Computed values

LDA predicts that the (100) surface of MgC2 (P42/mnm) (11.8 Å film) (remark: doubtful: it includes the strain energy of another functional's geometry) has a surface energy of 1.4 J m⁻².
HSE06 gives phosphorus at the silicon position (site 9 of 10) in Sn<sub>3</sub>GeSi<sub>10</sub> (Cm, #8) (1/50 substitution) a substitution energy E<sub>sub</sub> of 0.6 eV.
HSE06 predicts that the (11-20) face of CuMgNaF<sub>6</sub> (P312, #149) (5.1 Å thick film) (remark: doubtful: the run may have ended in a false, metastable or unconverged electronic or spin state) has a surface energy of 0.7 J m⁻².
HSE06 gives the (100) surface of Li2InSbSe4 (I-4m2) (11.1 Å film) (remark: doubtful: this k-mesh is coarse for a metal) an E<sub>vac</sub> − E<sub>CBM</sub> of 4.5 eV.
HSE12s gives oxygen at the nitrogen position (site 1 of 4) in Zr<sub>7</sub>HfN<sub>8</sub> (P-6m2, #187) (4.17% O-doped) a density of states N(E) averaged over approximately E<sub>F</sub> ± 0.4 eV of 0.221 states/eV per atom.
LDA predicts that the (100) face of AuPt (Cmmm, #65) (5.6 Å thick film) has a WF of 5.3 eV.
MACE-MPA-0 (machine-learned potential) predicts that the (100) face of GaCoMn (I4mm, #107) (7.4 Å thick film) has a surface energy of 1.9 J m⁻².
r²SCAN gives the (110) surface of Y2AuP2O (C2/m) (3.8 Å film) a surface energy of 1.0 J m⁻².